Computed values

compound  space group  functional  nearest neighbours (Pt–Si) [Å]  nearest neighbours (Au–Si) [Å]
Pt4Au2Si7  C2/m  DFT (r2SCAN)  2.41  2.47